When YCo₂NiB (space group P4/mmm, tetragonal) is calculated with DFT-r2SCAN, the E_f is -0.26 eV atom⁻¹.

When Sc₂AuGe (space group P2₁/m, monoclinic) is calculated with DFT-r2SCAN, the Sc 3d electron count per atom (filled states) is 1.8, the EF-referenced center of mass of the occupied Sc 3d partial DOS is -2.19 eV, the Au 5d electron count per atom (filled states) is 9.5, the EF-referenced center of mass of the occupied Au 5d partial DOS is -5.53 eV, the Ge 4s electron count per atom (filled states) is 1.5 and the EF-referenced center of mass of the occupied Ge 4s partial DOS is -8.82 eV.

We ran DFT-r2SCAN on YGaO₃ (space group P6₃/mmc, hexagonal) and found that its ratio of bulk modulus to shear modulus is 2.32, its longitudinal wave velocity is 7.14 km s⁻¹, its transverse speed of sound is 3.74 km s⁻¹, its Debye sound velocity vD is 4.18 km s⁻¹, its characteristic Debye temperature Θ is 538 K and its minimum lattice thermal conductivity κ_min is 1.5 W/mK.

When Na2Pb3US6 (space group C2/m) is calculated with r2SCAN+rVV10 shifted to the HSE06 gap, the theoretical E_onset − Eg is 0.24 eV, the absorption threshold for vertical transitions at α = 10 μm⁻¹ is 3.94 eV, the linear absorption coefficient (direct transitions, 589 nm) is 0.00 per μm and the maximum theoretical PV efficiency for a 0.5-micrometer-thick absorber (direct absorption only) is 6.1 %.

We ran DFT-r2SCAN on Ba₄MgIr₃O₁₂ (space group R3̄m, rhombohedral) and found that its logarithmic derivative of the magnetic moment with respect to volume is 1.53 and its bulk modulus (K) is 109 GPa.

When K₂CuCl₃F (space group Amm2, orthorhombic) is calculated with r2SCAN+rVV10, the mh* (∥ b) is 1.5 mₑ and the mh* (∥ c) is 4.8 mₑ.

When YHfPt4Ga2 (space group P-6m2) is calculated with DFT-r2SCAN, the bulk modulus K is 162 GPa.

We ran DFT-r2SCAN on Sr₆NiAg (space group P3̄1c, trigonal) and found that its ħω_p is 1.78 eV, its root mean square (RMS) electron velocity on the Fermi surface is 2.97 ×10⁵ m/s, its ρλ is 51.7 ×10⁻¹⁶ Ω m², its lowest plasma frequency ωp is 1.70 eV, its largest intraband plasma frequency is 1.93 eV and its ρ × λ (best axis) is 43.9 ×10⁻¹⁶ Ω m².

We ran DFT-r2SCAN on TaNiPdPt (space group I-4m2) and found that its single-crystal elastic constant C11 is 341 GPa, its single-crystal elastic constant C12 is 220 GPa, its single-crystal elastic constant C13 is 199 GPa, its single-crystal elastic constant C33 is 382 GPa, its single-crystal elastic constant C44 is 132 GPa and its single-crystal elastic constant C66 is 165 GPa.

We ran r2SCAN+U shifted to the HSE06 gap on Co₂OF₃ (space group Cmcm, orthorhombic) and found that its refractive index in the long-wavelength limit is 1.96, its high-frequency dielectric constant is 3.86, its index of refraction at 589 nm is 2.18, its Δn (long-wavelength limit) is 0.702, its birefringence Δn at 589 nm is 1.093 and its absorption threshold for vertical transitions at α = 1 μm⁻¹ is 2.57 eV.

When La2Au2Al3 (space group C2/m) is calculated with DFT-r2SCAN, the E_f is -0.69 eV atom⁻¹.

When Y₂MnRuSi₂ (space group P4̄m2, tetragonal) is calculated with DFT-r2SCAN, the saturation magnetisation μ_0M_s is 0.33 T and the spin polarization ratio at the Fermi level is 14 %.